Computed values

Calculations on In7GaSe5S3 (P3m1) with LDA yield a calculated largest Eg near the Fermi energy of 0.222 eV and a calculated gap between the highest occupied and lowest unoccupied levels of 0.222 eV.

With HSE06, we obtain for a (100) film of Rh3Sn4 (about 12 Å thick, with Co for the outermost Rh) (remark: doubtful) an electron work function of 3.98 eV.

Calculations on the (001) surface of SrMg4Ag2 (P42/mnm) (9.1 Å film) with SCAN+rVV10 yield an electron work function of 3.46 eV.

Calculations on AgZnTe2 (I-42d) with PET-OMat-S (machine-learned potential) yield a K0 of 40 GPa.

With r2SCAN, we obtain for the FeBiO4(110) surface (I4_1md) (9.7 Å thick layer) an E_vac − E_CBM of 5.54 eV.

Calculations on an antimony substitutional on palladium (SbPd) (11-fold site) in Pd2Ge (P31m) (1 out of 18) with optB88-vdW yield a density of electronic states g(E) within roughly 0.4 eV on either side of the Fermi level of 0.263 states/eV per atom.

With PBEsol, we obtain for neutral interstitial hydrogen (H_i) in SrCoO6At (P312) (supercell of 27 atoms) a M_tot per cell of 1 μ_B and a max. atomic spin moment ms of 0.582 μ_B.

With r2SCAN, we obtain for Zn substituting for Ni in RuCoNi2Si8 (Fmmm) (1 in 4) a cell parameter a of 7.786 Å, a cell length b of 7.802 Å, a unit-cell edge length c of 10.76 Å, an average nearest-neighbor distance at the 8-coordinate dopant site of 2.476 Å and a volumetric strain based on volume per atom of 2.513 %.

With PBEsol, we obtain for neutral vanadium on the indium site in V2Ru3In (P4/mmm) (24-atom cell, μi = μi(pure element)) an energy of formation of 0.58 eV.

Calculations on a chlorine substitutional on tellurium (ClTe) (site 6 of 7) in ScGeSb3Te7 (P3m1) (1 out of 28) with HSE06 (remark: doubtful: it includes the strain energy of another functional's geometry) yield a substitution energy E_sub of 0.01 eV.

Calculations on the (010) surface of TiNb2Mo3 (Amm2) (4.6 Å film) with r2SCAN yield a surface energy σ of 2.54 J/m2.

With LDA, we obtain for a neutral vacant indium site (VIn) in Mg2CuInSe4 (Cm) (32-atom cell, μi = μi(pure element)) (remark: doubtful: it includes the strain energy of another functional's geometry) an energy of formation of 3.19 eV.